Computed values

We ran rev-vdW-DF2 on orthorhombic ordered TiI2.5Br0.5 (space group Amm2) (+2% equibiaxial strain in (001)) and found that its volume is 34.9 Å³/atom. We ran optB88-vdW on triclinic ordered BaPdSe0.5S1.5 (space group P-1) (remark: doubtful: it includes the strain energy of another functional's geometry) and found that its formation energy is -1.49 eV/atom. When IrGa4Al (space group I4/mcm) (-1.2% biaxial strain in the (001) plane) is calculated with r2SCAN, the volume is 16.3 Å³/atom. When orthorhombic Mo5 Ni1 Pt1 Ti1 (space group Pmm2) is calculated with SevenNet-0 (machine-learned potential), the bulk modulus is 244 GPa. When LiAgSr2Te2F2 (space group P-4m2) is calculated with HSE06, the calculated smallest direct gap is 2.806 eV. When BaSrHgGe (space group P4/nmm) is calculated with PBEsol, the density of states within about 0.4 eV of the Fermi level is 0.570 states/eV per atom and the energy relative to the F-43m order is 66.35 meV/atom. When hexagonal Kr (krypton) (space group P63/mmc) (+1% [1-100] uniaxial strain) is calculated with r²SCAN+D3(BJ), the lowest optical phonon at the zone centre (negative if imaginary) is 23.55 cm⁻¹. When monoclinic Co2 Ni2 Pd1 Pt5 (space group P2/m) is calculated with vdW-DF2, the density of states within about 0.2 eV of the Fermi level is 1.212 states/eV per atom, the spin polarisation near the Fermi level is -44.85 % and the largest spin moment on one atom is 1.814 μB. When BeAu2GeO4 (space group I-4) is calculated with r2SCAN, the density of states within about 0.2 eV of the Fermi level is 0.392 states/eV per atom. When C4H20B4Cl2N2O6 (space group P-1) (+2.4% uniaxial strain along [010], other dimensions held) is calculated with GW (G0W0@r²SCAN), the calculated band gap is 7.23 eV. We ran BLYP on Pt2IrNiSi4 (space group Pm) and found that its density of states within about 0.2 eV of the Fermi level is 0.277 states/eV per atom. When tetragonal O1 Sc2 Y2 (space group P4/mmm) (at 6 GPa) is calculated with r2SCAN, the change in volume is -7.499 %. When monoclinic Hg1 S2 Te1 Zn2 (space group Cm) (same cell size and shape as Cd2HgS2Te) is calculated with CAM-B3LYP, the calculated band gap is 3.42 eV. We ran MACE-MPA-0 (machine-learned potential) on tetragonal Ag1 Fe1 Pt6 (space group I4/mmm) and found that its bulk modulus is 218 GPa. When Zn2SiAs3 (space group Cm) is calculated with MACE-MPA-0 (machine-learned potential), the shear modulus (Hill average) is 18.20 GPa, the Young's modulus (Hill average) is 49.01 GPa, the Poisson's ratio (Hill average) is 0.346, the longitudinal speed of sound in a polycrystal is 4.071 km/s, the transverse speed of sound in a polycrystal is 1.975 km/s and the elastic Debye temperature is 233.2 K. When Pt4PdNi5 (space group P4/mmm) is calculated with PBEsol, the shear modulus (Hill average) is 102.2 GPa, the Young's modulus (Hill average) is 268.9 GPa, the elastic constant C11 is 400.2 GPa, the elastic constant C12 is 153.5 GPa, the elastic constant C13 is 196.2 GPa and the elastic constant C33 is 300.6 GPa.